crystal, case, method, remark, mean energy of the minority-spin Nb d level in the conduction band above the valence band edge [eV], E_min − E_VBM of the minority-spin Nb d level in the conduction band [eV], E_top of the minority-spin Nb d conduction-band level − E_VBM [eV], degree of filling of the minority-spin niobium d impurity level lying in the conduction band [%], on-site Nb contribution to the minority-channel Nb d state in the conduction band [%]
"Nb-doped MgZnO₂ (Pmc2₁), 12.5% Nb_Zn, 2.6×10²¹ cm⁻³", "ordered alloy, periodic array of neutral dopants, at the undoped r2SCAN lattice, site symmetry m, no spin-orbit coupling", DFT (r2SCAN), "not checked against measurements; the host is distorted throughout the cell; another form is close in energy, and other methods may prefer it", 5.35, 4.52, 5.97, 0.0, 65